Calculated properties

L10 InMg; TPSS; calculated VBM–CBM gap 0.00 eV